{"compound": "bilayer with BiTeCl on top of BiClTe", "method": "r2SCAN+rVV10", "interlayer binding energy [meV/Å²]": 9.59, "separation between the two sheets [angstrom]": 3.46, "interfacial dipole [eV]": 0.0194}
{"compound": "bilayer with MgI₂ on top of SnSe₂", "method": "r2SCAN+rVV10", "interlayer binding energy [meV/Å²]": 10.3, "separation between the two sheets [angstrom]": 3.71, "interfacial dipole [eV]": -0.0786}
{"compound": "InOCl on In2Se3-oct", "method": "r2SCAN+rVV10", "interlayer binding energy [meV/Å²]": 9.42, "separation between the two sheets [angstrom]": 3.42, "interfacial dipole [eV]": -0.0503}
{"compound": "bilayer with CdPSe₃ on top of ZrNCl", "method": "r2SCAN+rVV10", "interlayer binding energy [meV/Å²]": 12.1, "separation between the two sheets [angstrom]": 3.45, "interfacial dipole [eV]": 0.0383}
{"compound": "TeO2 on phosphorene", "method": "r2SCAN+rVV10", "interlayer binding energy [meV/Å²]": 16.7, "separation between the two sheets [angstrom]": 3.14, "interfacial dipole [eV]": -0.0787}
{"compound": "TeO2 on HfS2", "method": "r2SCAN+rVV10", "interlayer binding energy [meV/Å²]": 14.5, "separation between the two sheets [angstrom]": 3.05, "interfacial dipole [eV]": -0.0731}
{"compound": "bilayer with MoS₂ on top of BiTeCl", "method": "r2SCAN+rVV10", "interlayer binding energy [meV/Å²]": 12.3, "separation between the two sheets [angstrom]": 3.30, "interfacial dipole [eV]": 0.0275}
{"compound": "bilayer with PtSSe on top of PbI₂", "method": "r2SCAN+rVV10", "interlayer binding energy [meV/Å²]": 10.6, "separation between the two sheets [angstrom]": 3.68, "interfacial dipole [eV]": 0.0674}
{"compound": "bilayer with GaS on top of MoTeSe", "method": "r2SCAN+rVV10", "interlayer binding energy [meV/Å²]": 14.7, "separation between the two sheets [angstrom]": 3.51, "interfacial dipole [eV]": -0.0640}
{"compound": "bilayer with BiTeI on top of ZnPS₃", "method": "r2SCAN+rVV10", "interlayer binding energy [meV/Å²]": 11.6, "separation between the two sheets [angstrom]": 3.61, "interfacial dipole [eV]": 0.0250}
{"compound": "MoTe2 on WSe2", "method": "r2SCAN+rVV10", "interlayer binding energy [meV/Å²]": 17.3, "separation between the two sheets [angstrom]": 3.73, "interfacial dipole [eV]": -0.0392}
{"compound": "bilayer with MoSi₂N₄ on top of WTe₂", "method": "r2SCAN+rVV10", "interlayer binding energy [meV/Å²]": 19.0, "separation between the two sheets [angstrom]": 3.60, "interfacial dipole [eV]": -0.137}
{"compound": "MoSTe on Mo0.5W0.5S2", "method": "r2SCAN+rVV10", "interlayer binding energy [meV/Å²]": 18.0, "separation between the two sheets [angstrom]": 3.70, "interfacial dipole [eV]": -0.106}
{"compound": "bilayer with ZrS₃ on top of TeO₂", "method": "r2SCAN+rVV10", "interlayer binding energy [meV/Å²]": 15.4, "separation between the two sheets [angstrom]": 3.09, "interfacial dipole [eV]": -0.0130}
{"compound": "HfS2 on ZrS2", "method": "r2SCAN+rVV10", "interlayer binding energy [meV/Å²]": 13.7, "separation between the two sheets [angstrom]": 3.31, "interfacial dipole [eV]": -0.0228}
{"compound": "bilayer with HfSe₂ on top of MoTe₂", "method": "r2SCAN+rVV10", "interlayer binding energy [meV/Å²]": 15.7, "separation between the two sheets [angstrom]": 3.65, "interfacial dipole [eV]": 0.124}